First-principles data

With PBE, we obtain for BaSiF6 (P2/m) (lattice parameters set to BaTiF6 values) a m_e* of 0.56 m0.

With PBE, we obtain for Nb2HfN3 (C2/m) an E_form of -1.4 eV per atom.

Calculations on LiAlSn2P4 (I-4) (6 GPa) with PBE+D3(BJ) yield a mean atomic volume of 21 Å³ per atom.

With GLLB-SC, we obtain for Ba3SrTa2O9 (P-3m1) (remark: doubtful) a hole effective mass m_h* harmonically averaged over directions of 1.942 m0.